We ran PBEsol on r2SCAN+rVV10 geometries on perovskite-phase BaTiO3 with Sc occupying 1 of the Ti sites and F occupying 1 of the O sites in 8 formula units (lowest-energy config. found, stress = 0, SG Cm, pseudocubic a ≤ b ≤ c) (remark: not checked against measurements) and found that its avg. F Born effective charge (BEC, aa component) is -1.42 e, its average Z*_bb(F) is -1.42 e and its Born effective charge along c averaged over all F ions is -2.32 e.